* Ag2SnCl6 [P-31m, No. 162]: PBEsol density 4.32 g/cc
* Sr3MgAl8 [P4/mmm, No. 123]: r2SCAN average volume per atom 24.4 Å³ per atom
* scheelite-type BaWO4 [I41/a]: r2SCAN stabilization energy due to electron self-trapping 1.00 eV, electron polaron level below the CBM 2.48 eV, E_CBM − E_level for an electron self-trapped on tungsten 2.48 eV
* Be-doped (10^20.4 cm⁻³) BAs alloyed with 35% BP and grown at 900 °C with an anion share of 0.6: r2SCAN acceptor level above the valence band maximum 0.0556 eV